Computed values

DD-PBE0 on HSE06 geometries run on monoclinic zirconium dioxide, Ga–F defect pair (Ga_{Zr}–F_{O}), charge -1, spin 1/2, on the O site with 3 Zr at a mean 2.09 Å, about C1 symmetry, nucleus: F with 2 Zr at 2.09 to 2.21 Å, part of the defect, 2.43 Å from the atom with the most spin (remark: this charge is never the stable one) finished: isotropic ¹⁹F hyperfine coupling constant = 446 MHz, axial component b of the fluorine-19 hyperfine interaction (A∥ = a_iso + 2b) = 32.7 MHz, N↑ − N↓ in the atom's Voronoi cell = 0.046 electrons